bare ruthenium(0001), full inhibitor layer of dichlorodimethylsilane (bound by SiMe2Cl2 → SiC2H5Cl2* + ½ H2), inhibitor coverage 2.5 nm⁻² (molecules), 1.57 nm² cell; RPBE//r2SCAN+rVV10 (remark: r2SCAN+rVV10 missed its lab check on layers' densities and losses; a denser layer of further products may form; a molecule has in effect broken); mean reaction energy per molecule: 0.87 eV; reaction energy for reinstating the most weakly bound molecule in the layer: 1.05 eV
β-Si3N4(0001) with 6.0 OH and 6.0 NH per nm², full inhibitor layer of butanal (bound by butanal + H* → C4H9O*), 1.50 nm² cell, 6.0 molecules per nm²; optB88-vdW//r2SCAN+rVV10 (remark: r2SCAN+rVV10 missed its lab check on layers' densities and losses; the slab has a lower form; this layer may not form); mean reaction energy per molecule: -0.72 eV; reaction energy for reinstating the most weakly bound molecule in the layer: -0.49 eV
Cu2O(100) with 5.6 bridging OH/nm² (model of native copper oxide), full inhibitor layer of (dimethylamino)trimethylsilane (bound by SiMe3(NMe2) + H* → SiC3H9* + C2H7N), inhibitor coverage 2.8 nm⁻² (molecules), 1.43 nm² cell; r2SCAN+rVV10 (remark: this method missed its lab check on layers' densities and losses); mean reaction energy per molecule: -0.97 eV; reaction energy for reinstating the most weakly bound molecule in the layer: -0.95 eV
bare amorphous HfO2, full inhibitor layer of aniline (bound by aniline → C6H6N* + H*), 1.19 nm² cell, 1.7 molecules per nm²; r2SCAN+rVV10 (remark: this method missed its lab check on layers' densities and losses; one patch of a glass that a learned potential made); mean reaction energy per molecule: -2.05 eV; reaction energy for reinstating the most weakly bound molecule in the layer: -2.35 eV